At the r2SCAN+rVV10 and r2SCAN level, TeSe2 (P1) (remark: signs depend on the cell's orientation) shows a piezoelectric coefficient e21 of 0.10 C/m2, a piezoelectric coefficient e22 of 0.02 C/m2, a piezoelectric coefficient e23 of -0.11 C/m2, a piezoelectric coefficient e24 of -0.12 C/m2, a piezoelectric coefficient e25 of 0.01 C/m2 and a piezoelectric coefficient e26 of 0.06 C/m2.
At the r2SCAN+rVV10 and r2SCAN level, ZrAg2Cs2Te4 (C222) (remark: signs depend on the cell's orientation) shows a piezoelectric coefficient e14 of 0.02 C/m2, a piezoelectric coefficient e25 of 0.07 C/m2 and a piezoelectric coefficient e36 of 0.02 C/m2.
At the r2SCAN meta-GGA level, molybdenum trioxide (Pna21) (remark: signs depend on the cell's orientation) shows a piezoelectric coefficient e15 of 0.60 C/m2, a piezoelectric coefficient e24 of 0.02 C/m2, a piezoelectric coefficient e31 of -2.09 C/m2, a piezoelectric coefficient e32 of -1.99 C/m2 and a piezoelectric coefficient e33 of 2.86 C/m2.
According to r2SCAN meta-GGA, RuSi4P4 (P1) (remark: signs depend on the cell's orientation) has a piezoelectric coefficient e11 of 0.24 C/m2, a piezoelectric coefficient e12 of 0.08 C/m2, a piezoelectric coefficient e13 of -0.04 C/m2, a piezoelectric coefficient e14 of 0.01 C/m2, a piezoelectric coefficient e15 of 0.03 C/m2 and a piezoelectric coefficient e16 of -0.03 C/m2.
According to r2SCAN+rVV10 and r2SCAN, tungsten oxytetrachloride (I4) (remark: signs depend on the cell's orientation) has a piezoelectric coefficient e14 of -0.01 C/m2, a piezoelectric coefficient e15 of 0.03 C/m2, a piezoelectric coefficient e31 of 0.01 C/m2 and a piezoelectric coefficient e33 of 1.53 C/m2.
According to r2SCAN+U and HSE06, Fe3B7O14 (Cc) (remark: signs depend on the cell's orientation) has a piezoelectric coefficient e31 of -0.14 C/m2, a piezoelectric coefficient e32 of -0.19 C/m2, a piezoelectric coefficient e33 of -0.34 C/m2 and a piezoelectric coefficient e35 of 0.01 C/m2.
According to r2SCAN meta-GGA, MoNb12O33 (P1) (remark: signs depend on the cell's orientation) has a piezoelectric coefficient e11 of -0.04 C/m2, a piezoelectric coefficient e12 of 0.08 C/m2, a piezoelectric coefficient e13 of -0.08 C/m2, a piezoelectric coefficient e14 of -0.13 C/m2, a piezoelectric coefficient e15 of 0.00 C/m2 and a piezoelectric coefficient e16 of 0.00 C/m2.
At the r2SCAN meta-GGA level, Mo3Bi10O24 (C2) (remark: signs depend on the cell's orientation) shows a piezoelectric coefficient e14 of -0.30 C/m2, a piezoelectric coefficient e16 of 0.04 C/m2, a piezoelectric coefficient e21 of -0.15 C/m2, a piezoelectric coefficient e22 of -0.41 C/m2, a piezoelectric coefficient e23 of -0.08 C/m2 and a piezoelectric coefficient e25 of 0.16 C/m2.
According to r2SCAN meta-GGA, HfTiO4 (P1) (remark: signs depend on the cell's orientation) has a piezoelectric coefficient e31 of -0.08 C/m2, a piezoelectric coefficient e32 of 0.02 C/m2, a piezoelectric coefficient e33 of -0.05 C/m2, a piezoelectric coefficient e34 of 0.84 C/m2, a piezoelectric coefficient e35 of 0.10 C/m2 and a piezoelectric coefficient e36 of -0.01 C/m2.
At the r2SCAN and HSE06 level, Ba7Nb3O15 (P1) (remark: signs depend on the cell's orientation) shows a piezoelectric coefficient e11 of 0.15 C/m2, a piezoelectric coefficient e12 of -0.04 C/m2, a piezoelectric coefficient e13 of 0.02 C/m2, a piezoelectric coefficient e14 of 0.02 C/m2, a piezoelectric coefficient e15 of 0.03 C/m2 and a piezoelectric coefficient e16 of -0.01 C/m2.
At the r2SCAN meta-GGA level, BaSb2B2O7 (R32) (remark: signs depend on the cell's orientation) shows a piezoelectric coefficient e11 of 0.07 C/m2 and a piezoelectric coefficient e14 of -0.25 C/m2.
At the r2SCAN+rVV10 and r2SCAN level, SrInBF6 (P1) (remark: signs depend on the cell's orientation) shows a piezoelectric coefficient e31 of 0.06 C/m2, a piezoelectric coefficient e32 of 0.28 C/m2, a piezoelectric coefficient e33 of 0.20 C/m2, a piezoelectric coefficient e34 of 0.08 C/m2, a piezoelectric coefficient e35 of -0.08 C/m2 and a piezoelectric coefficient e36 of -0.16 C/m2.